Simulation summary

cubic Rh-Ga compound Rh3Ga (Pm-3m, #221), (311) face, thickness t = 11.4 Å by AM05 → electronic density of states near the Fermi level (within about 0.2 eV) 1.333 states/eV per atom
LaYGa2 (P4/mmm) by r2SCAN+SOC → electronic density of states near the Fermi level (within about 0.2 eV) 0.490 states/eV per atom, Fermi velocity averaged over the Fermi surface 4.625 10⁵ m/s
hexagonal FeAl6Si2 (iron aluminum silicide) (P-62m, #189), (10-10) face, thickness t = 5.8 Å by BEEF-vdW → electronic density of states near the Fermi level (within about 0.2 eV) 0.461 states/eV per atom, spin polarization near the Fermi level -19.68 %, largest local spin magnetic moment μ_spin 0.772 μB
CaZnSn (P63mc) by DFT (PBEsol) → electronic density of states near the Fermi level (within about 0.2 eV) 0.121 states/eV per atom
TaMoS3Se (Cm), sheet, 3 layers by HISS → electronic density of states near the Fermi level (within about 0.2 eV) 0.302 states/eV per atom
monoclinic PtTa2S2Se4 (C2/m, #12), 2D form, 1 ML by r2SCAN-L → electronic density of states near the Fermi level (within about 0.2 eV) 0.151 states/eV per atom
Au-Ag compound Au5Ag, (10-10) thin film, film thickness ca. 9 Å, Miller–Bravais indices {11-20} in the hexagonal parent, Ni substitution at the outermost Au positions by optPBE-vdW → electronic density of states near the Fermi level (within about 0.2 eV) 1.128 states/eV per atom, spin polarization near the Fermi level -56.70 %, largest local spin magnetic moment μ_spin 0.565 μB
tetragonal CaZrP (calcium zirconium phosphide) (P4/nmm, #129), (100) face, thickness t = 10.3 Å by r2SCAN meta-GGA → electronic density of states near the Fermi level (within about 0.2 eV) 0.563 states/eV per atom
tetragonal Ta2VSi2 (tantalum vanadium silicide) (P4/mbm, #127) by r2SCAN meta-GGA → electronic density of states near the Fermi level (within about 0.2 eV) 0.640 states/eV per atom
Ag4Cu5, (001) film, about 12 Å thick ({531} on the underlying cubic axes), with Pt for the outermost Ag by HSE03 → electronic density of states near the Fermi level (within about 0.2 eV) 0.255 states/eV per atom
rhombohedral TiV2NiSi2 (titanium vanadium nickel silicide) (R-3m, #166), (11-20) face, thickness t = 7.4 Å by r2SCAN meta-GGA → electronic density of states near the Fermi level (within about 0.2 eV) 0.875 states/eV per atom
Ca3Mg4Y2, (0001) film, about 10 Å thick (on the ordered crystal's own axes), with Ba for the outermost Ca by r2SCAN meta-GGA → electronic density of states near the Fermi level (within about 0.2 eV) 1.096 states/eV per atom